Formula	Symmetry	Case	Theory	Remark	Result
KGeO6I	P312	neutral iodine-on-germanium antisite defect, 54-atom simulation cell	DFT (LDA)	doubtful: the moment doesn't fit the electron count, so bands are partly filled on this k-mesh	net spin moment of the cell 0.677 μB; largest spin moment on one atom 0.056 μB
Pb2Cd2SnSe5	C2/m	neutral tin-on-selenium antisite defect (next to 6 Pb), 30-atom simulation cell	DFT-HSE06	doubtful	net spin moment of the cell 2 μB
Mg3Zn4O7	Imm2	neutral zinc vacancy (site 2 of 2), 28-atom simulation cell	PBEsol+D3(BJ)	-	net spin moment of the cell 2 μB; largest spin moment on one atom 0.423 μB
Mn2InTaO6	R3	neutral tantalum-on-manganese antisite defect (6-fold site), 40-atom simulation cell	r²SCAN+rVV10	doubtful: the moment doesn't fit the electron count, so bands are partly filled on this k-mesh	net spin moment of the cell 4.188 μB; largest spin moment on one atom 4.263 μB
MgNiO2	Pmmm	substitutional chlorine impurity at the oxygen site (next to 4 Mg and 2 Ni), 1/24 substitution	DFT-PBEsol	doubtful	net spin moment of the cell 0.000 μB; largest spin moment on one atom 1.272 μB
Mn2CoAl	F-43m	substitutional zinc impurity at the aluminum site, Zn doping level: 25%	r²SCAN+rVV10	doubtful: the run may have ended in a false, metastable or unconverged electronic or spin state	net spin moment of the cell 31 μB; largest spin moment on one atom 3.594 μB
WMoS2Se2	P3m1	Sb substituting for Se (next to 3 Mo), 1 in 8	TPSS	doubtful: the moment doesn't fit the electron count, so bands are partly filled on this k-mesh	net spin moment of the cell 0.807 μB; largest spin moment on one atom 0.106 μB
NaCd2GaO4	I-42m	neutral sodium vacancy, 40-atom simulation cell	DFT (LDA)	doubtful: the moment doesn't fit the electron count, so bands are partly filled on this k-mesh	net spin moment of the cell 0.890 μB; largest spin moment on one atom 0.103 μB
AlSCl	-	neutral aluminum vacancy in a sheet, 36-atom simulation cell	DFT-r2SCAN	doubtful	net spin moment of the cell 3 μB; largest spin moment on one atom 0.733 μB
Ba3Sc4O9	R-3m	Rb substituting for Ba (9-fold site), 16.7% Rb	r²SCAN+D3(BJ)-ATM	doubtful: the moment doesn't fit the electron count, so bands are partly filled on this k-mesh	net spin moment of the cell 0.875 μB; largest spin moment on one atom 0.152 μB
SrRu2O6	P-31m	substitutional carbon impurity at the oxygen site, C doping level: 5.56%	DFT (LDA)	doubtful	net spin moment of the cell 0.111 μB; largest spin moment on one atom 0.054 μB
Y2TiInN	P4/mmm	substitutional vanadium impurity at the titanium site, V doping level: 16.7%	DFT-HSE06	-	net spin moment of the cell 12.11 μB; largest spin moment on one atom 2.205 μB
zinc-blende mercury selenide	F-43m	substitutional manganese impurity at the mercury site, 1/16 substitution	DFT-PBEsol	-	net spin moment of the cell 4.926 μB; largest spin moment on one atom 4.117 μB
ordered Sn0.1Si0.9	I-4	neutral tin vacancy, 40-atom simulation cell	DFT (LDA)	doubtful: the moment doesn't fit the electron count, so bands are partly filled on this k-mesh	net spin moment of the cell 0.759 μB; largest spin moment on one atom 0.044 μB
orthorhombic BeSiN2	Pna21	Nb substituting for Si, 1 in 8	SOGGA	-	net spin moment of the cell 0.999 μB; largest spin moment on one atom 0.638 μB
FeNbO4	C2/m	S substituting for O (site 2 of 4), 1 in 24	DFT-PBEsol	not the ground state	net spin moment of the cell 28 μB; largest spin moment on one atom 3.804 μB